First-principles data

[ωB97M-V//ωB97X-D3(BJ)] process e⁻ + BF(NH₂)₂ → BF(NH₂)⁻ + NH₂ (DEA, gas phase) (remark: not checked against measurements): thermochemical onset at 0 K = 5.15 eV
[PBE0-D3(BJ)//ωB97X-D3(BJ)] process e⁻ + Rh(SiH₃)(CO)₃ → Rh(CO)₃⁻ + SiH₃ (DEA, gas phase) (remark: not checked against measurements): thermochemical onset at 0 K = 0.47 eV
[ωB97M-V//ωB97X-D3(BJ)] gas-phase dissociative electron attachment e⁻ + SiEt(OMe)2 → Si(OMe)2 + C2H5⁻ (remark: not checked against measurements): thermochemical onset at 0 K = 1.62 eV
[CCSD(T)//ωB97X-D3(BJ)] polar dissociation of an isolated SiH₃F molecule to SiH₂F⁺ and H⁻ by electron impact (remark: not checked against measurements): thermochemical onset at 0 K = 11.33 eV